Computed values

Q: What does r2SCAN+D3(BJ)+SOC give for monoclinic PdGeBi(100) (#12) (17.5-Å-thick slab)?
A: The DOS within ~0.2 eV of E$_F$ is 0.362 states/eV per atom.

Task: estimate the r2SCAN+SOC result for hexagonal Nb$_2$PtAl$_3$(10$\bar{1}$0) (#194) (9.0-Å-thick slab).
Answer: DOS within ~0.2 eV of E$_F$ 0.616 states/eV per atom

Q: What does rMS-RPBEl give for tetragonal LaSc$_2$Ga$_2$(100) (#139) (4.4-Å-thick slab)?
A: The DOS within ~0.2 eV of E$_F$ is 1.105 states/eV per atom.

Task: estimate the r2SCAN+SOC result for monoclinic Hf$_3$TaNb$_2$C$_6$(010) (#12) (14.4-Å-thick slab).
Answer: DOS within ~0.2 eV of E$_F$ 0.288 states/eV per atom